HF-treated Si(111) (starting termination of one H per top Si, uptake of 0.9 HF per nm²), recoil ejection of SiF from the surface, COM kick to SiF along the outward normal, 3 Si-Si bonds to slab, group's Si at depth 1.63 Å from topmost atom, A_cell = 1.15 nm², T = 0 K by r2SCAN molecular dynamics (remark: not checked against measurements) → kinetic energy left in the outward centre-of-mass motion of SiF once free of the surface, estimated for a recoil of 9.024 eV 0.16 eV, kinetic energy left in the outward centre-of-mass motion of SiF once free of the surface, estimated for a recoil of 9.52 eV 0.73 eV